Sc$_2$SeS$_2$ (C2/m); r2SCAN+rVV10; modulus of rigidity (G): 42 GPa; Young's modulus: 103 GPa
CaCoN (P4$_2$/mmc); r2SCAN; modulus of rigidity (G): 59 GPa; Young's modulus: 151 GPa
ZnMnO2 (I-42m); r2SCAN+U; modulus of rigidity (G): 32 GPa; Young's modulus: 88 GPa
Be$_7$SiB$_2$C$_2$ (Fd$\bar{3}$m); r2SCAN; modulus of rigidity (G): 217 GPa; Young's modulus: 470 GPa
PI$_3$ (P6$_3$); r2SCAN; modulus of rigidity (G): 3 GPa; Young's modulus: 8 GPa
Ti$_9$V$_2$Co$_2$NiC$_{11}$ (P4/mmm); r2SCAN; modulus of rigidity (G): 160 GPa; Young's modulus: 395 GPa
AlTaO$_4$ (I4$_1$md); r2SCAN; modulus of rigidity (G): 129.3 GPa; Young's modulus: 328 GPa
NiPd6Se4 (P21); r2SCAN; modulus of rigidity (G): 31 GPa; Young's modulus: 84 GPa
wurtzite LiF; r2SCAN; modulus of rigidity (G): 22 GPa; Young's modulus: 58 GPa [expt.: LiF (Fm-3m): Young's modulus = 110 GPa; LiF (cubic, Fm-3m): shear modulus = 48 GPa (polycrystal, 293 K, isotropic average from single-crystal data)]
Tc9Ge (Amm2); r2SCAN; modulus of rigidity (G): 104 GPa; Young's modulus: 280 GPa
Ti$_9$SnSi$_2$C$_6$ (P$\bar{3}$m1); r2SCAN; modulus of rigidity (G): 124 GPa; Young's modulus: 303 GPa
CaV$_2$O$_6$ (C2/m); r2SCAN+rVV10; modulus of rigidity (G): 52 GPa; Young's modulus: 130 GPa